First-principles data

| crystal | space group | case | theory | remark | result | experiment |
|---|---|---|---|---|---|---|
| AlB2-type TiB2 | - | Sc_Ti center, 1 in 8 | r2SCAN+D3(BJ)-ATM | - | average DOS within approximately ±0.4 eV of the Fermi level 0.121 states/eV per atom | - |
| AlInBN3 | Cm, no. 8 | Si_N center (site 1 of 6), 8.33% Si | PBEsol | - | lattice constant a 13.34 Å; b-axis lattice constant 2.791 Å; c lattice constant 8.270 Å; doped-site bond distance d_avg, averaged over the 4 nearest neighbours 2.317 Å; ΔV_atom/V_atom 6.555 % | - |
| PtPdNi2 | Pmmm | (110) surface, 4.3 Å film | LDA | doubtful: it includes the strain energy of another functional's geometry | γ_surf 2.18 J/m2 | - |
| wurtzite CdTe | P63mc, no. 186 | - | PBEsol | - | heat of formation -0.38 eV/atom | CdTe (zincblende, F-43m): formation enthalpy -22.1 kcal/mol |
| In2SeS | - | Sb_Se center in a sheet, 11.1% Sb | PBE | - | thickness d from the bottommost to the topmost atom 5.808 Å; doped-site bond distance d_avg, averaged over the 3 nearest neighbours 2.874 Å; relative change in area per atom -0.112 % | - |
| NiRuSi2 | Pmn21, no. 31 | - | PBEsol | - | heat of formation -0.66 eV/atom | - |
| Al2NP (11-20) | R-3m, no. 166 | 7.8 Å film | PET-OMat-S (machine-learned potential) | - | γ_surf 0.84 J/m2 | - |
| 3R-MoSe2 | R3m, no. 160 | free-standing 2D crystal, 2 layers | LDA | - | CBM effective mass 0.67 m₀ | - |
| RuO2 | P42/mnm | - | RPBE | - | average DOS within approximately ±0.4 eV of the Fermi level 0.648 states/eV per atom | - |
| paraelectric TaLiO3 | - | - | PBEsol | - | density ρ 7.368 g cm⁻³; avg. NN distance rNN 1.973 Å; lattice constant a 5.190 Å; c lattice constant 13.68 Å; average nearest-neighbor distance around Li (CN = 3) 1.971 Å | a = 5.22, c = 13.763 Å (trigonal); TaLiO3 (R3c): density 7.3 g/cm³ |
| FeCo (001) | Imma, no. 74 | 12.1 Å film | PBE | - | avg. NN distance rNN 2.429 Å; film thickness (nucleus to nucleus) 10.13 Å; smallest interatomic separation 2.378 Å | - |
| SnSi2 | I-4m2, no. 119 | - | PET-OMAD-S (machine-learned potential) | - | atomic volume 24.4 A^3/atom | - |